Calculated properties

## trigonal Ti2AuC (P-3m1)
DFT (r2SCAN) results
shear modulus: 74 GPa
Young's modulus: 191 GPa

## rhombohedral Zr2Te3 (R-3)
r2SCAN+rVV10 results
shear modulus: 38 GPa
Young's modulus: 93 GPa

## ZnSc2GeS6 (P21/c)
DFT (r2SCAN) results
shear modulus: 20 GPa
Young's modulus: 51 GPa

## orthorhombic Ca3IrN (Cmcm)
DFT (r2SCAN) results
shear modulus: 34 GPa
Young's modulus: 86 GPa

## trigonal PbGe2O6 (P-31m)
DFT (r2SCAN) results
shear modulus: 98 GPa
Young's modulus: 251 GPa

## BaPbCdF6 (P3m1)
r2SCAN+U results
shear modulus: 20 GPa
Young's modulus: 55 GPa

## tetragonal Hf5Sb3 (I4/mcm)
DFT-LDA results
shear modulus: 72 GPa
Young's modulus: 184 GPa

## monoclinic Pb11In6SnTe12I6 (Cm)
r2SCAN+rVV10 results
shear modulus: 12 GPa
Young's modulus: 32 GPa

## hexagonal RaSnO3 (P6_3/mmc)
r2SCAN+rVV10 results
shear modulus: 83 GPa
Young's modulus: 208 GPa

## tetragonal Re2AlGe (P4mm)
DFT (r2SCAN) results
shear modulus: 159 GPa
Young's modulus: 393 GPa

## EuAl35ON35 (P3m1)
DFT (r2SCAN) results
shear modulus: 122 GPa
Young's modulus: 305 GPa

## rhombohedral magnesium zirconate (R3c)
DFT (r2SCAN) results
shear modulus: 89 GPa
Young's modulus: 226 GPa

## rhombohedral CaSnTe2 (R-3m)
r2SCAN+rVV10 results
shear modulus: 26 GPa
Young's modulus: 65 GPa

## trigonal NiPd2Si6 (P-3m1)
DFT (r2SCAN) results
shear modulus: 17 GPa
Young's modulus: 48 GPa

## CaSn3F12 (P1)
DFT (r2SCAN) results
shear modulus: 10 GPa
Young's modulus: 20 GPa

## triclinic PdAl5F18 (P-1)
DFT (r2SCAN) results
shear modulus: 57 GPa
Young's modulus: 124 GPa

## orthorhombic GeS (Pnma)
DFT (r2SCAN) results
shear modulus: 29 GPa
Young's modulus: 67 GPa

## AgNb2O6 (P21/c)
DFT (r2SCAN) results
shear modulus: 46 GPa
Young's modulus: 121 GPa

## monoclinic AgPd7O12 (P2/m)
DFT (r2SCAN) results
shear modulus: 65 GPa
Young's modulus: 177 GPa

## orthorhombic Sc2Ir3Al9 (Cmcm)
DFT (r2SCAN) results
shear modulus: 89 GPa
Young's modulus: 222 GPa

## monoclinic lanthanum(III) molybdate (C2/c)
DFT (r2SCAN) results
shear modulus: 29 GPa
Young's modulus: 75 GPa

## tetragonal potassium osmate (I4/mmm)
DFT (r2SCAN) results
shear modulus: 44 GPa
Young's modulus: 114 GPa

## triclinic LiTi16Ta5C14O9 (P1)
DFT (r2SCAN) results
shear modulus: 174 GPa
Young's modulus: 422 GPa

## orthorhombic Hg4SeS3 (Pmn2_1)
r2SCAN+rVV10 results
shear modulus: 13 GPa
Young's modulus: 35 GPa

## tetragonal Fe3CuAl4 (P4/mmm)
DFT (r2SCAN) results
shear modulus: 83 GPa
Young's modulus: 205 GPa

## Ba12MoSn2SbP12 (P1)
r2SCAN+rVV10 results
shear modulus: 22 GPa
Young's modulus: 57 GPa

## RhPb (P6/mmm)
r2SCAN+rVV10 results
shear modulus: 60 GPa
Young's modulus: 157 GPa

## monoclinic Sr2Bi3FeO12 (C2/m)
DFT (r2SCAN) results
shear modulus: 39 GPa
Young's modulus: 101 GPa

## orthorhombic Zr2Ti19Al39 (Pmmm)
DFT (r2SCAN) results
shear modulus: 87 GPa
Young's modulus: 209 GPa

## hexagonal BaMg20B32 (P6/mmm)
DFT (r2SCAN) results
shear modulus: 87 GPa
Young's modulus: 204 GPa

## trigonal CuAl2TaN4 (P-3m1)
DFT (r2SCAN) results
shear modulus: 101 GPa
Young's modulus: 262 GPa

## cubic CsPaO3 (Pm-3m)
DFT (PBEsol) results
shear modulus: 71 GPa
Young's modulus: 182 GPa